Calculated properties

| Crystal | Symmetry | Theory | ω$_p$ [eV] | rms electron group velocity at E$_F$ [×10⁵ m/s] | Electrical resistivity times electron MFP [×10⁻¹⁶ Ω m²] | Lowest Drude plasma frequency [eV] | Maximum Drude plasma frequency [eV] | Resistivity × MFP along the best axis [×10⁻¹⁶ Ω m²] |
|---|---|---|---|---|---|---|---|---|
| LaGdIn$_6$ | P4/mmm | DFT (r2SCAN) | 5.16 | 7.30 | 14.7 | 5.14 | 5.20 | 14.6 |